Simulation summary

We ran r2SCAN with HSE06 band edges on the Al_{Ge} defect in Pb3GeO5 (P2_1) (remark: further charges may be stable) and found that its unpaired-electron count n_unp at a net charge of 0 is 1 and its unpaired-electron count n_unp at a net charge of -1 is 0.00.

We ran r2SCAN+rVV10 with HSE06 band edges on As vacancy in LiBaAs (P-6m2) (remark: further charges may be stable) and found that its unpaired-electron count n_unp at a net charge of +2 is 1 and its unpaired-electron count n_unp at a net charge of +1 is 0.00.

We ran r2SCAN with HSE06 band edges on the Na_{i} defect in NASICON-type NaSn2P3O12 (R-3c) and found that its unpaired-electron count n_unp at a net charge of +1 is 0.00 and its unpaired-electron count n_unp at a net charge of 0 is 1.

When the Co_{Zn} defect in GaInZnO4 (R3m) is calculated with r2SCAN with HSE06 band edges, the unpaired-electron count n_unp at a net charge of +2 is 5, the unpaired-electron count n_unp at a net charge of +1 is 4 and the unpaired-electron count n_unp at a net charge of 0 is 3.

When the S_{i} defect in Cu3Ag3P2S8 (P1) is calculated with r2SCAN with HSE06 band edges (remark: further charges may be stable), the unpaired-electron count n_unp at a net charge of +1 is 1, the unpaired-electron count n_unp at a net charge of 0 is 0.00 and the unpaired-electron count n_unp at a net charge of -2 is 0.00.

When the V_{N} defect in C9H5N3 (P2_1/c) (site 4e at 0.38 0.04 0.66) is calculated with r2SCAN+rVV10 with HSE06 band edges, the unpaired-electron count n_unp at a net charge of +1 is 0.00, the unpaired-electron count n_unp at a net charge of 0 is 1 and the unpaired-electron count n_unp at a net charge of -1 is 0.00.

When S on O's site in La3CuO2S3 (Pnma) (site 4c at 0.23 0.25 0.99) is calculated with r2SCAN with HSE06 band edges, the unpaired-electron count n_unp at a net charge of +1 is 1 and the unpaired-electron count n_unp at a net charge of 0 is 0.00.

When the V_{Y} defect in Y2SrO4 (Pnma) (site 4c at 0.08 0.25 0.39) is calculated with r2SCAN with HSE06 band edges (remark: further charges may be stable), the unpaired-electron count n_unp at a net charge of +1 is 0.00, the unpaired-electron count n_unp at a net charge of -2 is 1 and the unpaired-electron count n_unp at a net charge of -3 is 0.00.

We ran r2SCAN with HSE06 band edges on the Mg_{i} defect in CaTi2O4-type Al2MgO4 (remark: further charges may be stable) and found that its unpaired-electron count n_unp at a net charge of +2 is 0.00 and its unpaired-electron count n_unp at a net charge of +1 is 1.

We ran r2SCAN with HSE06 band edges on Si on Al's site in NaAlSiO4 (Pca21) (site 4a at 0.03 0.94 0.75) (remark: further charges may be stable) and found that its unpaired-electron count n_unp at a net charge of +1 is 0.00 and its unpaired-electron count n_unp at a net charge of 0 is 1.

When the Sr_{Ta} defect in TaSr2N3 (C2/c) is calculated with r2SCAN with HSE06 band edges, the unpaired-electron count n_unp at a net charge of +3 is 0.00, the unpaired-electron count n_unp at a net charge of +1 is 0.00, the unpaired-electron count n_unp at a net charge of 0 is 1 and the unpaired-electron count n_unp at a net charge of -3 is 0.00.

We ran r2SCAN with HSE06 band edges on the Zr_{i} defect in K2ZrB2O6 (R-3m) (remark: further charges may be stable) and found that its unpaired-electron count n_unp at a net charge of +4 is 0.00, its unpaired-electron count n_unp at a net charge of +3 is 1, its unpaired-electron count n_unp at a net charge of +2 is 0.00 and its unpaired-electron count n_unp at a net charge of +1 is 1.